DFT results

amorphous La40Ti32Ta28 oxide | r2SCAN+rVV10 (remark: a learned potential made the glass; this method failed its lab check; its conductivities tend to be low) | κ_AF at 100 K: 0.374 W/m·K | κ_AF at 150 K: 0.507 W/m·K | κ_AF at 200 K: 0.605 W/m·K | κ_AF at 250 K: 0.675 W/m·K | κ_AF at 400 K: 0.789 W/m·K | κ_AF at 500 K: 0.825 W/m·K
Fe-B-Co-Si glass (16 at.% B, 12 at.% Co and 10 at.% Si, balance Fe) | r2SCAN meta-GGA (remark: a learned potential made the glass) | vibrational specific heat (harmonic, T = 100 K): 0.235 kJ/(kg K) | vibrational specific heat (harmonic, T = 150 K): 0.337 kJ/(kg K) | vibrational specific heat (harmonic, T = 200 K): 0.398 kJ/(kg K) | vibrational specific heat (harmonic, T = 250 K): 0.437 kJ/(kg K) | vibrational specific heat (harmonic, T = 300 K): 0.463 kJ/(kg K) | vibrational specific heat (harmonic, T = 400 K): 0.492 kJ/(kg K)
amorphous aluminum sodium silicon oxide (Na/(Al+Na+Si) = 0.26, Si/(Al+Na+Si) = 0.1) | r2SCAN+rVV10 (remark: a learned potential made the glass) | site-averaged Al Born charge: 2.57 e | site-averaged Na Born charge: 1.08 e | site-averaged O Born charge: -1.73 e | site-averaged Si Born charge: 3.00 e
Fe-B-C-Ta glass (22 at.% B, 6 at.% C and 5 at.% Ta, balance Fe) | r2SCAN meta-GGA (remark: a learned potential made the glass; this method failed its lab check) | phonon contribution to the thermal conductivity at room temperature: 0.77 W/m·K
amorphous S-Ge-Te (30 at.% Ge and 21 at.% Te, balance S) | r2SCAN+rVV10 (remark: a learned potential made the glass; this method failed its lab check; its conductivities tend to be low) | κ_AF at 600 K: 0.167 W/m·K
amorphous Te-Se-As (36 at.% Se and 23 at.% As, balance Te) | r2SCAN+rVV10 (remark: a learned potential made the glass) | site-averaged As Born charge: 1.85 e | site-averaged Se Born charge: -1.37 e | site-averaged Te Born charge: 0.15 e
amorphous Al73Ba22B5 oxynitride with 47% N | r2SCAN+rVV10 (remark: a learned potential made the glass) | vibrational specific heat (harmonic, T = 100 K): 0.195 kJ/(kg K) | vibrational specific heat (harmonic, T = 150 K): 0.303 kJ/(kg K) | vibrational specific heat (harmonic, T = 200 K): 0.397 kJ/(kg K) | vibrational specific heat (harmonic, T = 250 K): 0.474 kJ/(kg K) | vibrational specific heat (harmonic, T = 300 K): 0.533 kJ/(kg K) | vibrational specific heat (harmonic, T = 400 K): 0.615 kJ/(kg K)
amorphous W46Ta29N15Co10 | r2SCAN meta-GGA (remark: a learned potential made the glass) | vibrational specific heat (harmonic, T = 100 K): 0.106 kJ/(kg K) | vibrational specific heat (harmonic, T = 150 K): 0.130 kJ/(kg K) | vibrational specific heat (harmonic, T = 200 K): 0.142 kJ/(kg K) | vibrational specific heat (harmonic, T = 250 K): 0.150 kJ/(kg K) | vibrational specific heat (harmonic, T = 300 K): 0.156 kJ/(kg K) | vibrational specific heat (harmonic, T = 400 K): 0.162 kJ/(kg K)